Relaxed structures from a DFT study of the etch step (*N)(*O)2SiF + HF(g) + H2O(g) → (*O)2SiF2 + *NH + H2O(g) (HF breaking the Si-N back bond, with H2O as the proton's relay) on amorphous Si2N2O with 1.7 NH2, 3.4 OH and 3.4 NH per nm²

They can include metastable forms, forms that only their symmetry keeps from distorting, and reference structures, such as a clean host or a free molecule. Many lattices were held, and may come from another functional. Learned potentials proposed many of the starting structures, and made any amorphous part.

A slab (2 F, 25 H, 37 N, 19 O and 35 Si atoms), relaxed in r2SCAN+rVV10 with the first 43 atoms held:
118
Lattice="10.922 0 0 0.0679 10.7905 0 0 0 25" pbc="T T F"
H 0.708 9.594 6
H 10.115 7.177 6.79
N 0.896 10.101 6.853
H 7.609 5.787 6.981
H 4.85 7.588 7.139
H 3.106 3.447 7.18
H 0.412 4.178 7.151
H 6.426 8.573 7.28
H 3.903 5.499 7.486
H 7.761 3.693 7.649
O 9.733 1.228 7.785
H 4.053 0.94 7.923
N 7.094 8.241 7.956
Si 10.594 10.637 7.956
N 2.712 3.195 8.079
Si 4.576 6.609 8.206
Si 7.427 6.565 8.23
Si 10.137 7.73 8.165
N 9.49 9.339 8.226
N 7.232 0.273 8.261
Si 1.631 9.395 8.302
H 3.095 9.39 8.338
N 7.762 3.069 8.437
Si 1.142 3.917 8.402
H 6.286 0.528 8.525
Si 8.35 1.501 8.583
N 0.922 7.84 8.628
Si 3.59 1.934 8.909
Si 7.85 9.495 8.861
N 6.018 6.035 9.082
N 8.939 6.819 9.06
N 0.775 10.541 9.269
N 3.588 7.161 9.469
O 0.424 2.97 9.571
N 1.164 5.246 9.554
Si 1.85 6.815 9.665
O 4.874 2.335 9.835
O 2.588 1.441 10.069
Si 8.107 3.356 10.133
N 8.503 1.684 10.305
N 9.365 4.446 10.44
Si 9.002 6.091 10.548
Si 0.161 4.258 10.594
Si 1.455 0.443 10.607
N 7.656 9.654 10.614
Si 6.16 5.467 10.729
N 6.686 3.828 10.955
Si 3.831 7.186 11.189
Si 7.767 0.534 11.254
Si 5.566 2.565 11.291
O 10.335 6.606 11.29
N 2.101 7.261 11.346
O 2.446 10.037 11.268
N 7.524 6.305 11.387
O 4.797 5.899 11.501
N 0.429 1.044 11.884
N 6.264 1.103 11.963
O 4.381 8.391 12.138
Si 1.797 8.785 12.066
N 0.124 9.109 12.067
O 4.614 3.367 12.318
N 0.425 4.019 12.321
Si 7.964 9.208 12.328
N 8.796 10.73 12.539
Si 10.425 7.638 12.553
Si 10.466 10.617 12.68
Si 0.833 2.417 12.871
Si 8.007 6.401 13.026
N 8.824 7.906 12.979
N 2.457 2.233 13.318
Si 5.922 0.176 13.448
N 6.639 9.332 13.43
Si 3.668 3.386 13.605
Si 10.766 5.074 13.708
N 0.376 6.74 13.692
N 2.289 8.702 13.718
Si 3.963 8.989 13.66
N 8.996 5.151 13.762
N 4.312 10.695 13.762
O 3.177 4.83 14.119
O 10.909 2.151 14.269
N 6.866 6.427 14.276
O 10.725 10.479 14.305
Si 3.234 1.132 14.422
O 6.618 1.04 14.675
Si 6.419 8.067 14.682
Si 1.358 7.692 14.785
N 4.361 2.439 14.891
N 4.763 8.189 14.915
O 6.815 3.739 15.018
Si 7.753 5.081 15.007
Si 0.345 0.877 15.24
N 0.616 4.581 15.158
Si 5.994 2.381 15.338
H 4.206 7.506 15.427
N 2.02 0.691 15.528
H 0.349 3.688 15.545
Si 2.249 5.042 15.487
H 10.75 9.114 15.461
N 2.343 6.708 15.78
O 0.419 8.464 15.869
O 7.275 8.469 16.039
H 2.334 10.787 16.242
H 7.764 7.731 16.437
H 3.314 3.401 16.529
N 8.351 5.418 16.561
H 9.347 5.585 16.646
H 9.559 0.758 16.659
O 10.499 0.96 16.66
H 2.319 7.01 16.749
O 2.817 4.202 16.751
F 6.128 2.161 16.92
H 6.288 9.565 17.079
F 3.271 9.526 17.253
H 8 4.924 17.37
H 4.219 9.746 17.376
H 5.841 0.234 17.492
O 5.66 10.1 17.607

A slab (2 F, 25 H, 37 N, 19 O and 35 Si atoms), relaxed in r2SCAN+rVV10 with the first 43 atoms held:
118
Lattice="10.922 0 0 0.0679 10.7905 0 0 0 25" pbc="T T F"
H 0.708 9.594 6
H 10.115 7.177 6.79
N 0.896 10.101 6.853
H 7.609 5.787 6.981
H 4.85 7.588 7.139
H 3.106 3.447 7.18
H 0.412 4.178 7.151
H 6.426 8.573 7.28
H 3.903 5.499 7.486
H 7.761 3.693 7.649
O 9.733 1.228 7.785
H 4.053 0.94 7.923
N 7.094 8.241 7.956
Si 10.594 10.637 7.956
N 2.712 3.195 8.079
Si 4.576 6.609 8.206
Si 7.427 6.565 8.23
Si 10.137 7.73 8.165
N 9.49 9.339 8.226
N 7.232 0.273 8.261
Si 1.631 9.395 8.302
H 3.095 9.39 8.338
N 7.762 3.069 8.437
Si 1.142 3.917 8.402
H 6.286 0.528 8.525
Si 8.35 1.501 8.583
N 0.922 7.84 8.628
Si 3.59 1.934 8.909
Si 7.85 9.495 8.861
N 6.018 6.035 9.082
N 8.939 6.819 9.06
N 0.775 10.541 9.269
N 3.588 7.161 9.469
O 0.424 2.97 9.571
N 1.164 5.246 9.554
Si 1.85 6.815 9.665
O 4.874 2.335 9.835
O 2.588 1.441 10.069
Si 8.107 3.356 10.133
N 8.503 1.684 10.305
N 9.365 4.446 10.44
Si 9.002 6.091 10.548
Si 0.161 4.258 10.594
Si 1.451 0.449 10.605
N 7.648 9.653 10.611
Si 6.159 5.465 10.728
N 6.687 3.827 10.955
Si 7.764 0.533 11.248
Si 3.829 7.182 11.188
Si 5.569 2.562 11.285
O 10.328 6.589 11.323
N 2.098 7.255 11.348
O 2.44 10.042 11.272
N 7.521 6.304 11.388
O 4.796 5.897 11.501
N 0.413 1.057 11.863
N 6.261 1.101 11.957
N 0.111 9.103 12.017
O 4.38 8.392 12.126
Si 1.783 8.784 12.055
O 4.609 3.361 12.303
N 0.416 4.023 12.331
Si 7.956 9.213 12.326
N 8.79 10.731 12.532
Si 10.411 7.655 12.564
Si 10.463 10.612 12.65
Si 0.815 2.41 12.879
Si 7.998 6.407 13.028
N 8.809 7.913 12.978
N 2.445 2.218 13.305
Si 5.92 0.179 13.442
N 6.632 9.336 13.429
Si 3.657 3.371 13.581
Si 3.956 8.992 13.642
Si 10.754 5.09 13.714
N 0.341 6.779 13.744
N 2.282 8.704 13.709
N 8.985 5.155 13.764
N 4.311 10.693 13.756
O 3.162 4.815 14.079
O 10.766 10.439 14.239
O 10.914 2.126 14.289
N 6.867 6.44 14.291
Si 3.227 1.126 14.41
O 6.612 1.045 14.669
Si 6.403 8.076 14.684
Si 1.371 7.707 14.802
N 4.351 2.437 14.876
N 4.742 8.189 14.905
O 6.798 3.747 15.031
Si 7.749 5.082 15.015
Si 0.336 0.802 15.216
N 0.608 4.581 15.156
Si 5.983 2.381 15.335
H 4.196 7.451 15.35
N 2.022 0.678 15.522
H 0.361 3.661 15.495
Si 2.251 5.02 15.455
N 2.385 6.682 15.742
O 0.48 8.507 15.923
O 7.187 8.504 16.075
H 2.339 10.786 16.239
H 7.785 7.835 16.438
H 3.348 3.391 16.464
H 9.619 0.42 16.638
O 10.488 0.832 16.64
N 8.369 5.39 16.565
H 9.369 5.539 16.635
O 2.827 4.171 16.71
H 2.44 6.96 16.716
H 0.986 8.805 16.688
F 6.08 2.138 16.917
H 6.022 9.502 17.068
F 3.014 9.347 17.294
H 8.024 4.886 17.369
H 3.971 9.608 17.384
H 5.528 0.161 17.473
O 5.359 10.02 17.572

A slab (2 F, 25 H, 37 N, 19 O and 35 Si atoms), relaxed in r2SCAN+rVV10 with the first 43 atoms held:
118
Lattice="10.922 0 0 0.0679 10.7905 0 0 0 25" pbc="T T F"
H 0.708 9.594 6
H 10.115 7.177 6.79
N 0.896 10.101 6.853
H 7.609 5.787 6.981
H 4.85 7.588 7.139
H 3.106 3.447 7.18
H 0.412 4.178 7.151
H 6.426 8.573 7.28
H 3.903 5.499 7.486
H 7.761 3.693 7.649
O 9.733 1.228 7.785
H 4.053 0.94 7.923
N 7.094 8.241 7.956
Si 10.594 10.637 7.956
N 2.712 3.195 8.079
Si 4.576 6.609 8.206
Si 7.427 6.565 8.23
Si 10.137 7.73 8.165
N 9.49 9.339 8.226
N 7.232 0.273 8.261
Si 1.631 9.395 8.302
H 3.095 9.39 8.338
N 7.762 3.069 8.437
Si 1.142 3.917 8.402
H 6.286 0.528 8.525
Si 8.35 1.501 8.583
N 0.922 7.84 8.628
Si 3.59 1.934 8.909
Si 7.85 9.495 8.861
N 6.018 6.035 9.082
N 8.939 6.819 9.06
N 0.775 10.541 9.269
N 3.588 7.161 9.469
O 0.424 2.97 9.571
N 1.164 5.246 9.554
Si 1.85 6.815 9.665
O 4.874 2.335 9.835
O 2.588 1.441 10.069
Si 8.107 3.356 10.133
N 8.503 1.684 10.305
N 9.365 4.446 10.44
Si 9.002 6.091 10.548
Si 0.161 4.258 10.594
Si 1.457 0.441 10.609
N 7.653 9.657 10.607
Si 6.163 5.465 10.729
N 6.687 3.828 10.953
Si 3.831 7.17 11.186
Si 7.77 0.536 11.253
Si 5.564 2.571 11.291
O 10.34 6.606 11.287
N 2.101 7.253 11.347
O 2.452 10.031 11.261
N 7.523 6.305 11.391
O 4.793 5.883 11.496
N 0.438 1.04 11.895
N 6.269 1.111 11.964
O 4.391 8.362 12.139
Si 1.805 8.781 12.062
N 0.134 9.109 12.076
O 4.603 3.379 12.308
N 0.419 4.019 12.327
Si 7.965 9.202 12.31
Si 10.424 7.639 12.549
N 8.799 10.722 12.531
Si 10.466 10.614 12.69
Si 0.837 2.417 12.879
Si 8.005 6.404 13.036
N 8.825 7.908 12.968
N 2.462 2.237 13.326
Si 5.927 0.159 13.427
N 6.631 9.318 13.392
Si 3.696 3.364 13.622
Si 10.738 5.076 13.714
N 0.364 6.742 13.702
N 2.308 8.681 13.712
Si 3.985 8.967 13.654
N 4.318 10.67 13.723
N 8.981 5.153 13.769
O 3.23 4.798 14.2
O 10.92 2.142 14.282
N 6.864 6.443 14.289
O 10.71 10.475 14.317
Si 3.261 1.111 14.388
O 6.631 0.959 14.691
Si 6.451 8.093 14.693
Si 1.359 7.693 14.769
N 4.406 2.384 14.852
O 6.858 3.663 14.879
N 4.781 8.213 14.95
Si 7.702 5.064 15.01
N 0.617 4.565 15.146
Si 0.352 0.864 15.246
Si 6.037 2.339 15.303
H 4.258 7.467 15.405
N 2.046 0.637 15.477
H 0.341 3.665 15.512
Si 2.226 5.04 15.48
H 10.757 9.1 15.532
N 2.342 6.707 15.778
O 0.492 8.491 15.898
O 7.412 8.465 15.964
H 7.517 9.403 16.156
H 2.322 10.733 16.188
N 8.088 5.272 16.627
O 10.528 0.967 16.669
H 2.211 6.982 16.746
O 2.762 4.185 16.783
F 6.176 2.203 16.892
H 8.499 6.131 16.96
H 8.149 4.51 17.282
H 0.193 0.848 17.439
H 3.432 2.601 17.396
H 2.327 4.398 17.615
H 4.483 1.663 18.033
O 3.574 1.968 18.127
H 2.413 1.081 18.343
F 1.599 0.543 18.481

A slab (2 F, 23 H, 37 N, 18 O and 35 Si atoms), relaxed in r2SCAN+rVV10 with the first 43 atoms held:
115
Lattice="10.922 0 0 0.0679 10.7905 0 0 0 25" pbc="T T F"
H 0.708 9.594 6
H 10.115 7.177 6.79
N 0.896 10.101 6.853
H 7.609 5.787 6.981
H 4.85 7.588 7.139
H 3.106 3.447 7.18
H 0.412 4.178 7.151
H 6.426 8.573 7.28
H 3.903 5.499 7.486
H 7.761 3.693 7.649
O 9.733 1.228 7.785
H 4.053 0.94 7.923
N 7.094 8.241 7.956
Si 10.594 10.637 7.956
N 2.712 3.195 8.079
Si 4.576 6.609 8.206
Si 7.427 6.565 8.23
Si 10.137 7.73 8.165
N 9.49 9.339 8.226
N 7.232 0.273 8.261
Si 1.631 9.395 8.302
H 3.095 9.39 8.338
N 7.762 3.069 8.437
Si 1.142 3.917 8.402
H 6.286 0.528 8.525
Si 8.35 1.501 8.583
N 0.922 7.84 8.628
Si 3.59 1.934 8.909
Si 7.85 9.495 8.861
N 6.018 6.035 9.082
N 8.939 6.819 9.06
N 0.775 10.541 9.269
N 3.588 7.161 9.469
O 0.424 2.97 9.571
N 1.164 5.246 9.554
Si 1.85 6.815 9.665
O 4.874 2.335 9.835
O 2.588 1.441 10.069
Si 8.107 3.356 10.133
N 8.503 1.684 10.305
N 9.365 4.446 10.44
Si 9.002 6.091 10.548
Si 0.161 4.258 10.594
Si 1.461 0.435 10.607
N 7.657 9.652 10.609
Si 6.159 5.459 10.726
N 6.684 3.823 10.952
Si 7.771 0.529 11.248
Si 3.832 7.164 11.187
Si 5.576 2.553 11.293
O 10.338 6.603 11.292
N 2.1 7.248 11.349
O 2.454 10.025 11.261
N 7.519 6.306 11.379
O 4.783 5.866 11.492
N 0.447 1.039 11.89
N 6.266 1.089 11.946
O 4.391 8.358 12.14
Si 1.804 8.775 12.062
N 0.135 9.108 12.072
N 0.425 4.021 12.326
Si 7.957 9.213 12.324
O 4.65 3.318 12.373
Si 10.416 7.643 12.549
N 8.803 10.728 12.53
Si 10.469 10.615 12.684
Si 0.851 2.417 12.866
Si 7.984 6.417 13.022
N 8.818 7.912 12.963
N 2.471 2.233 13.349
Si 5.913 0.178 13.436
N 6.624 9.336 13.411
Si 3.712 3.359 13.653
Si 10.724 5.079 13.704
N 0.353 6.744 13.705
N 2.306 8.678 13.713
Si 3.984 8.972 13.653
N 4.298 10.686 13.728
N 8.964 5.161 13.759
O 3.211 4.79 14.199
O 10.919 2.153 14.257
N 6.841 6.466 14.26
O 10.727 10.473 14.309
Si 3.23 1.091 14.427
O 6.601 0.996 14.652
Si 6.444 8.112 14.709
Si 1.362 7.684 14.772
N 4.394 2.385 14.966
O 6.664 3.836 14.977
Si 7.69 5.104 15.001
N 4.77 8.227 14.953
Si 0.314 0.884 15.242
N 0.571 4.57 15.161
H 4.251 7.479 15.408
N 2.004 0.661 15.532
H 0.307 3.64 15.46
Si 2.197 5.019 15.485
H 10.754 9.09 15.543
Si 6.484 2.314 15.578
H 4.022 2.78 15.837
N 2.328 6.683 15.783
O 0.493 8.482 15.904
O 7.361 8.505 15.997
F 8.028 2.199 16.184
H 2.267 10.726 16.216
H 7.743 7.746 16.459
H 9.549 1.275 16.615
N 8.284 5.424 16.563
H 9.275 5.621 16.636
O 10.493 1.038 16.658
O 2.77 4.128 16.735
H 2.191 6.94 16.756
F 5.81 2.235 17.03
H 2.145 3.685 17.314
H 7.992 4.829 17.327

A slab (2 F, 25 H, 37 N, 19 O and 35 Si atoms), relaxed in r2SCAN+rVV10 with the first 43 atoms held:
118
Lattice="10.922 0 0 0.0679 10.7905 0 0 0 25" pbc="T T F"
H 0.708 9.594 6
H 10.115 7.177 6.79
N 0.896 10.101 6.853
H 7.609 5.787 6.981
H 4.85 7.588 7.139
H 3.106 3.447 7.18
H 0.412 4.178 7.151
H 6.426 8.573 7.28
H 3.903 5.499 7.486
H 7.761 3.693 7.649
O 9.733 1.228 7.785
H 4.053 0.94 7.923
N 7.094 8.241 7.956
Si 10.594 10.637 7.956
N 2.712 3.195 8.079
Si 4.576 6.609 8.206
Si 7.427 6.565 8.23
Si 10.137 7.73 8.165
N 9.49 9.339 8.226
N 7.232 0.273 8.261
Si 1.631 9.395 8.302
H 3.095 9.39 8.338
N 7.762 3.069 8.437
Si 1.142 3.917 8.402
H 6.286 0.528 8.525
Si 8.35 1.501 8.583
N 0.922 7.84 8.628
Si 3.59 1.934 8.909
Si 7.85 9.495 8.861
N 6.018 6.035 9.082
N 8.939 6.819 9.06
N 0.775 10.541 9.269
N 3.588 7.161 9.469
O 0.424 2.97 9.571
N 1.164 5.246 9.554
Si 1.85 6.815 9.665
O 4.874 2.335 9.835
O 2.588 1.441 10.069
Si 8.107 3.356 10.133
N 8.503 1.684 10.305
N 9.365 4.446 10.44
Si 9.002 6.091 10.548
Si 0.161 4.258 10.594
Si 1.456 0.442 10.607
N 7.655 9.656 10.614
Si 6.16 5.465 10.728
N 6.686 3.827 10.955
Si 3.833 7.179 11.189
Si 7.769 0.534 11.254
Si 5.571 2.56 11.287
O 10.337 6.602 11.293
N 2.102 7.256 11.348
O 2.448 10.037 11.271
N 7.521 6.307 11.383
O 4.793 5.89 11.498
N 0.427 1.043 11.881
N 6.267 1.102 11.96
O 4.386 8.38 12.141
Si 1.802 8.781 12.066
N 0.13 9.107 12.062
O 4.606 3.354 12.307
N 0.417 4.018 12.326
Si 7.957 9.215 12.331
Si 10.417 7.644 12.548
N 8.8 10.73 12.537
Si 10.467 10.612 12.68
Si 0.823 2.411 12.871
Si 7.99 6.415 13.025
N 8.819 7.912 12.969
N 2.445 2.227 13.326
N 6.635 9.34 13.431
Si 5.927 0.182 13.452
Si 3.667 3.374 13.592
Si 10.74 5.084 13.701
N 0.359 6.749 13.702
N 2.302 8.687 13.718
Si 3.979 8.984 13.662
N 8.982 5.163 13.754
N 4.312 10.695 13.753
O 3.174 4.827 14.094
O 10.898 2.142 14.274
N 6.851 6.441 14.274
O 10.754 10.465 14.296
Si 3.242 1.127 14.422
O 6.602 1.052 14.672
Si 6.442 8.096 14.716
Si 1.36 7.691 14.779
N 4.349 2.447 14.899
O 6.782 3.747 14.939
N 4.769 8.212 14.943
Si 7.724 5.078 14.99
Si 0.333 0.866 15.243
N 0.594 4.57 15.151
Si 5.997 2.389 15.346
H 0.373 3.618 15.412
Si 2.229 5.027 15.437
H 4.238 7.48 15.411
N 2.026 0.692 15.528
H 10.727 9.07 15.543
N 2.333 6.683 15.78
O 0.471 8.47 15.906
O 7.35 8.495 16.006
H 2.254 0.131 16.345
H 3.426 3.419 16.354
H 7.736 7.75 16.485
O 10.461 0.994 16.64
N 8.299 5.333 16.564
O 2.802 4.107 16.669
H 9.269 5.591 16.688
H 2.206 6.925 16.759
F 6.12 2.267 16.921
H 7.958 4.78 17.337
H 0.018 0.639 17.414
H 1.724 3.402 17.861
H 0.241 2.965 17.951
F 1.351 0.526 18.545
O 1.067 2.968 18.452
H 1.341 1.514 18.588

A slab (2 F, 25 H, 37 N, 19 O and 35 Si atoms), relaxed in r2SCAN+rVV10 with the first 43 atoms held:
118
Lattice="10.922 0 0 0.0679 10.7905 0 0 0 25" pbc="T T F"
H 0.708 9.594 6
H 10.115 7.177 6.79
N 0.896 10.101 6.853
H 7.609 5.787 6.981
H 4.85 7.588 7.139
H 3.106 3.447 7.18
H 0.412 4.178 7.151
H 6.426 8.573 7.28
H 3.903 5.499 7.486
H 7.761 3.693 7.649
O 9.733 1.228 7.785
H 4.053 0.94 7.923
N 7.094 8.241 7.956
Si 10.594 10.637 7.956
N 2.712 3.195 8.079
Si 4.576 6.609 8.206
Si 7.427 6.565 8.23
Si 10.137 7.73 8.165
N 9.49 9.339 8.226
N 7.232 0.273 8.261
Si 1.631 9.395 8.302
H 3.095 9.39 8.338
N 7.762 3.069 8.437
Si 1.142 3.917 8.402
H 6.286 0.528 8.525
Si 8.35 1.501 8.583
N 0.922 7.84 8.628
Si 3.59 1.934 8.909
Si 7.85 9.495 8.861
N 6.018 6.035 9.082
N 8.939 6.819 9.06
N 0.775 10.541 9.269
N 3.588 7.161 9.469
O 0.424 2.97 9.571
N 1.164 5.246 9.554
Si 1.85 6.815 9.665
O 4.874 2.335 9.835
O 2.588 1.441 10.069
Si 8.107 3.356 10.133
N 8.503 1.684 10.305
N 9.365 4.446 10.44
Si 9.002 6.091 10.548
Si 0.161 4.258 10.594
Si 1.459 0.437 10.608
N 7.654 9.656 10.613
Si 6.161 5.465 10.728
N 6.686 3.828 10.954
Si 3.833 7.179 11.19
Si 7.767 0.535 11.252
Si 5.569 2.563 11.289
O 10.338 6.605 11.289
N 2.103 7.255 11.348
O 2.451 10.034 11.272
N 7.521 6.309 11.383
O 4.794 5.889 11.498
N 0.43 1.037 11.883
N 6.264 1.103 11.96
O 4.386 8.376 12.147
Si 1.807 8.779 12.072
N 0.135 9.106 12.072
O 4.612 3.359 12.317
N 0.421 4.015 12.322
Si 7.959 9.213 12.327
N 8.799 10.731 12.535
Si 10.422 7.639 12.55
Si 10.465 10.61 12.678
Si 0.833 2.411 12.863
Si 7.993 6.417 13.025
N 8.823 7.913 12.969
N 2.454 2.22 13.316
Si 5.923 0.182 13.45
N 6.636 9.342 13.428
Si 3.667 3.371 13.599
Si 10.741 5.077 13.698
N 8.981 5.159 13.748
N 0.367 6.738 13.695
N 2.305 8.68 13.725
Si 3.982 8.98 13.671
N 4.312 10.692 13.76
O 3.164 4.814 14.114
O 10.904 2.136 14.261
N 6.859 6.447 14.279
O 10.724 10.463 14.309
Si 3.24 1.126 14.428
O 6.611 1.051 14.67
Si 6.45 8.101 14.715
Si 1.366 7.673 14.781
N 4.35 2.44 14.905
O 6.77 3.751 14.913
N 4.779 8.209 14.948
Si 7.724 5.074 14.984
Si 0.352 0.861 15.224
N 0.579 4.568 15.153
Si 5.997 2.39 15.338
H 4.25 7.483 15.426
N 2.018 0.697 15.532
H 0.326 3.645 15.473
Si 2.215 5.007 15.461
H 10.749 9.072 15.5
N 2.333 6.667 15.789
O 0.457 8.45 15.891
O 7.381 8.519 15.989
H 2.285 0.23 16.405
H 3.414 3.413 16.388
H 7.762 7.777 16.475
N 8.308 5.303 16.557
H 9.583 0.753 16.7
O 10.518 0.982 16.663
O 2.76 4.074 16.691
H 9.286 5.528 16.683
H 2.217 6.925 16.765
F 6.176 2.274 16.909
H 7.943 4.775 17.336
H 1.823 2.972 17.929
H 0.659 1.947 18.002
F 2.888 0.249 18.161
H 2.365 1.049 18.372
O 1.447 2.257 18.477
